With PBEsol, we obtain for cubic TiMn4Al (F-43m, #216) ((111)-plane biaxial strain: -4.5%) a reflectivity at 589 nm of 64.03 % and a n(193 nm) of 0.913.
With G0W0+BSE, we obtain for MgZnGa2Al2O8 (Imm2) (-1% biaxial strain in the (001) plane) a reflectivity at 589 nm of 9.016 % and a n(589 nm) of 1.858.
With PBEsol, we obtain for hexagonal CdMoN2 (P6_3mc, #186) (lattice fixed to that of ZnMoN2) a reflectivity at 589 nm of 40.79 %, a n(589 nm) of 4.078, a k at 589 nm of 1.328, a n(193 nm) of 2.560 and a k at 193 nm of 2.270.
With PBEsol, we obtain for orthorhombic HfZr2TiN2 (Amm2, #38) a reflectivity at 589 nm of 48.67 %, a n(589 nm) of 3.203, a k at 589 nm of 2.701, a n(193 nm) of 1.881 and a k at 193 nm of 2.002.
With TPSS, we obtain for tetragonal TiW2Al5 (P4/mmm, #123) a reflectivity at 589 nm of 57.05 %, a n(589 nm) of 4.364, a k at 589 nm of 3.445, a n(193 nm) of 1.969 and a k at 193 nm of 3.008.
With HSE06, we obtain for orthorhombic MgGa2SnN4 (Amm2, #38) (remark: doubtful: the k-mesh, or the interpolation on it, may be too coarse) a reflectivity at 589 nm of 16.18 %, a n(589 nm) of 2.339 and a k at 589 nm of 0.116.
With r²SCAN+D3(BJ), we obtain for monoclinic diarsenic trisulfide (As2S3) (P2_1/m, #11) a reflectivity at 589 nm of 49.13 %, a n(193 nm) of 1.304 and a k at 193 nm of 1.910. As measured, As2S3 (amorphous) has a refractive index of 2.4 (infrared).
Calculations on tetragonal Rb2Ga2PbSn (P4mm, #99) with r²SCAN+D3(BJ) (remark: doubtful) yield a reflectivity at 589 nm of 31.64 % and a k at 589 nm of 1.437.
With PBEsol, we obtain for tetragonal AuGaS2 (I-42d, #122) (lattice fixed to that of AgGaS2) a reflectivity at 589 nm of 33.81 %, a n(589 nm) of 3.309, a k at 589 nm of 1.196, a n(193 nm) of 2.045 and a k at 193 nm of 1.708.
Calculations on rhombohedral SbNiF6 (R-3, #148) (at 4.5 gigapascals) with PBEsol yield a reflectivity at 589 nm of 30.66 %, a n(589 nm) of 1.164, a k at 589 nm of 1.425, a n(193 nm) of 1.404 and a k at 193 nm of 0.712.
Calculations on Cr3Ni (Pm-3n) (-1% biaxial strain in the (001) plane) with r²SCAN yield a reflectivity at 589 nm of 70.92 %, a n(589 nm) of 3.568, a k at 589 nm of 5.311, a n(193 nm) of 0.809 and a k at 193 nm of 2.518.
With PBEsol, we obtain for Ir2NiCuAl6 (Amm2) (at 5 GPa) a reflectivity at 589 nm of 44.38 %, a n(589 nm) of 3.124, a k at 589 nm of 2.337, a n(193 nm) of 1.903 and a k at 193 nm of 2.425.
With r²SCAN+rVV10, we obtain for LaTeO (Cmce) a reflectivity at 589 nm of 37.23 %, a n(193 nm) of 1.944 and a k at 193 nm of 1.754.
With WC, we obtain for NbAg3 (P4/nmm) (-1.5% uniaxial strain along [001]) a reflectivity at 589 nm of 68.27 %, a n(589 nm) of 2.055, a k at 589 nm of 4.072, a n(193 nm) of 0.971 and a k at 193 nm of 1.687.
Calculations on trigonal ZrTaGaC (P-3m1, #164) with PBEsol yield a reflectivity at 589 nm of 49.51 %, a n(589 nm) of 3.679, a k at 589 nm of 2.693, a n(193 nm) of 2.090 and a k at 193 nm of 2.329.
With mBEEF, we obtain for orthorhombic NbZr2TiN2 (Amm2, #38) a reflectivity at 589 nm of 50.56 %, a n(589 nm) of 3.281, a k at 589 nm of 2.867, a n(193 nm) of 1.813 and a k at 193 nm of 2.251.
Calculations on tetragonal BaAu2Al2 (P4/nmm, #129) (at 0.5 gigapascals) with r²SCAN yield a reflectivity at 589 nm of 64.89 %, a n(589 nm) of 2.130, a k at 589 nm of 3.804, a n(193 nm) of 1.147 and a k at 193 nm of 1.749.
Calculations on cubic ZrIrCuAl (F-43m, #216) with PBEsol yield a reflectivity at 589 nm of 49.84 %, a n(589 nm) of 3.881, a k at 589 nm of 2.670, a n(193 nm) of 1.659 and a k at 193 nm of 2.487.
With r²SCAN, we obtain for monoclinic In5BAs6 (Pm, #6) a reflectivity at 589 nm of 37.20 %, a n(589 nm) of 3.791, a k at 589 nm of 1.091, a n(193 nm) of 1.258 and a k at 193 nm of 2.485.
Calculations on tetragonal uranium diantimonide (USb2) (P4/nmm, #129) with MS1 (remark: doubtful: the cells may be in different spin or electronic states, so their differences needn't come from the stated change) yield a reflectivity at 589 nm of 53.36 %, a n(589 nm) of 3.498, a k at 589 nm of 3.125, a n(193 nm) of 1.371 and a k at 193 nm of 2.816.
With PBEsol, we obtain for Cs2GeClBr3 (Immm) (remark: doubtful) a reflectivity at 589 nm of 17.53 % and a k at 589 nm of 0.263.
Calculations on antiperovskite tetracobalt nitride (at 12 gigapascals) with PBEsol yield a reflectivity at 589 nm of 56.92 %, a n(589 nm) of 2.427, a k at 589 nm of 3.285, a n(193 nm) of 1.511 and a k at 193 nm of 1.749.
With HSE06+BSE, we obtain for γ-silicon nitride (Fd-3m, #227) (biaxially strained by +3% in the (111) plane, cell otherwise fixed) a reflectivity at 589 nm of 16.03 % and a n(589 nm) of 2.335. When unstrained Si3N4 (amorphous) is measured, the refractive index is 2.05 (infrared).
With PBEsol, we obtain for RuAlCo (Pmm2) (remark: not the ground state) a reflectivity at 589 nm of 64.24 %, a n(589 nm) of 3.490, a k at 589 nm of 4.345, a n(193 nm) of 1.492 and a k at 193 nm of 2.043.
Calculations on ilmenite-type magnesium metasilicate with HSE06+BSE yield a reflectivity at 589 nm of 8.019 %, a n(589 nm) of 1.790, a n(193 nm) of 2.055 and a k at 193 nm of 0.000. As measured, MgSiO3 (enstatite (orthorhombic)) has a refractive index of 1.65 (at 589 nm, single value).
Calculations on B2 TiRu (Pm-3m) with SCAN yield a reflectivity at 589 nm of 59.32 %, a n(589 nm) of 5.812, a k at 589 nm of 3.279, a n(193 nm) of 0.884 and a k at 193 nm of 2.930.
Calculations on tetragonal Sc5IrIn4 (P4/mmm, #123) ((001)-plane biaxial strain: +1%) with SCAN+rVV10 yield a reflectivity at 589 nm of 51.98 %, a n(589 nm) of 3.325, a k at 589 nm of 2.998, a n(193 nm) of 0.814 and a k at 193 nm of 2.294.
With r²SCAN, we obtain for L12 niobium trialuminide a reflectivity at 589 nm of 58.28 %, a n(589 nm) of 1.988, a k at 589 nm of 3.183, a n(193 nm) of 1.752 and a k at 193 nm of 3.280.
With LDA, we obtain for tetragonal ordered CdS0.8Se0.2 (I4/m, #87) a reflectivity at 589 nm of 32.46 %, a n(589 nm) of 3.634, a k at 589 nm of 0.218, a n(193 nm) of 1.444 and a k at 193 nm of 2.059.
With HSE06, we obtain for trigonal LaScAl2O6 (P-3m1, #164) a reflectivity at 589 nm of 9.999 %, a n(589 nm) of 1.925, a k at 589 nm of 0.000, a n(193 nm) of 2.497 and a k at 193 nm of 0.425.
With PBEsol, we obtain for Cd3HgS3Se (P4/mmm) a reflectivity at 589 nm of 32.84 %, a n(589 nm) of 3.636, a n(193 nm) of 1.264 and a k at 193 nm of 1.854.
Calculations on tetragonal Ti7Ni (I4/mmm, #139) with BEEF-vdW yield a reflectivity at 589 nm of 56.75 %, a n(589 nm) of 2.796, a k at 589 nm of 3.383, a n(193 nm) of 1.166 and a k at 193 nm of 2.088.